bare a-InGaZnO4 surface, Cl atom (bonded to Ta, and to Zn of the surface) of intact adsorbed TaCl5, adsorbed at a surface density of 0.86 × 10¹⁴ per cm² by r2SCAN+rVV10 (remark: one small patch, and a learned potential made the glass; partly dissociated, with a bond stretched by over 18%; a bond of the surface opens) → bond length d(Cl-Ta) 2.65 angstrom, adsorbate–surface Cl–Zn bond length 2.30 angstrom, vertical distance above the highest heavy atom of the adsorbate-free surface 0.4 angstrom
hydroxylated monoclinic HfO2(-111), with 2.3 terminal OH and 2.3 bridging OH per nm², Cl atom (in Cl4Ta; bonded to Ta; one of 2 alike) of the adsorbed product of the step O-H* + TaCl5 → O-TaCl4* + HCl, coverage 0.76 per nm² by r2SCAN+rVV10 (remark: the product may have lower forms) → bond length d(Cl-Ta) 2.32 angstrom, vertical distance above the highest heavy atom of the adsorbate-free surface 3.2 angstrom
clean c-TaN(100) with a distorted structure, Cl atom (bonded to Ta of the surface) of reacted HCl (split into Cl (on Ta) and H (on Ta)), adsorbed at a surface density of 0.65 × 10¹⁴ per cm² by r2SCAN+rVV10 (remark: the thin slab distorts; the surface is metastable, as it has a lower form; other products may be lower) → adsorbate–surface Cl–Ta bond length 2.39 angstrom, vertical distance above the highest heavy atom of the adsorbate-free surface 1.8 angstrom